First-principles data

We ran SevenNet-l3i5 (machine-learned potential) on In$_{2}$Ga$_{3}$AlN$_{6}$ (space group P3m1) and found that its bulk modulus is 153 GPa.
When Ge$_{2}$Ta$_{2}$O$_{7}$ (space group Fd$\bar{3}$m) is calculated with MACE-MPA-0 (machine-learned potential), the bulk modulus is 147 GPa.
We ran PET-MAD-S 1.6 (machine-learned potential) on Ru$_{3}$ZrN$_{4}$ (space group C2/m) and found that its bulk modulus is 290 GPa.
We ran r²SCAN on CdTe and found that its bulk modulus is 40 GPa. In experiments on it, the bulk modulus is 42.1 GPa.
We ran DFT-LDA on Pb$_{3}$SnS$_{4}$ (space group Cmmm) and found that its bulk modulus is 65 GPa.
We ran PET-OMat-S (machine-learned potential) on Zn$_{6}$SeS$_{2}$Te$_{3}$ (space group P31m) and found that its bulk modulus is 51 GPa.
When Pd$_{3}$Ni$_{3}$Sn$_{2}$ (space group Pmm2) is calculated with SevenNet-l3i5 (machine-learned potential), the bulk modulus is 155 GPa.
When SrNbO$_{2}$Te (space group P4/mmm) is calculated with MACE-MPA-0 (machine-learned potential), the bulk modulus is 90 GPa.
We ran PET-OMAD-S (machine-learned potential) on SnPb$_{6}$SeTe$_{6}$ (space group R3m) and found that its bulk modulus is 41 GPa.
When ordered Ga$_{0.5}$Al$_{0.5}$As (space group P3m1) is calculated with revPBE, the bulk modulus is 62 GPa.
When LiAgIn$_{2}$Se$_{4}$ (space group I$\bar{4}$) is calculated with PET-OMAD-S (machine-learned potential), the bulk modulus is 40 GPa.
When CsPtGe$_{3}$ (space group I4mm) is calculated with PET-OMat-S (machine-learned potential), the bulk modulus is 30 GPa.
We ran r²SCAN on HfNbN2 (space group P4/mmm) and found that its bulk modulus is 303 GPa.
When HgCd$_{3}$S$_{3}$Se (space group P3m1) is calculated with GGA-PBE, the bulk modulus is 50 GPa.
When KAlF$_{4}$ (space group I$\bar{4}$m2) is calculated with PET-MAD-S 1.6 (machine-learned potential), the bulk modulus is 27 GPa.
We ran PET-MAD-S 1.6 (machine-learned potential) on In$_{4}$GaAlP$_{6}$ (space group P3m1) and found that its bulk modulus is 69 GPa.
We ran PET-OMAD-S+D3(BJ) (machine-learned potential) on Ga$_{6}$P$_{4}$SbAs (space group Cm) and found that its bulk modulus is 75 GPa.
We ran GGA-PBEsol on KLaMoO4 (space group P4/nmm, tetragonal) and found that its bulk modulus is 98 GPa.
When In4B3P7 (space group R3m) is calculated with PET-MAD-S 1.6 (machine-learned potential), the bulk modulus is 85 GPa.
When CdI2-type PtSe$_{2}$ is calculated with optB88-vdW, the bulk modulus is 49 GPa.
When WMoCoB$_{2}$ (space group Cmmm) is calculated with SevenNet-l3i5 (machine-learned potential), the bulk modulus is 338 GPa.
When AuInO$_{2}$ (space group R$\bar{3}$m) (on the lattice of AgInO2) is calculated with MACE-MPA-0 (machine-learned potential), the bulk modulus is 106 GPa.
When InBP$_{2}$ (space group R3m) is calculated with PET-OMAD-S (machine-learned potential), the bulk modulus is 88 GPa.
We ran MACE-MPA-0+D3(BJ) (machine-learned potential) on In$_{3}$P$_{2}$As (space group P6$_{3}$mc) and found that its bulk modulus is 65 GPa.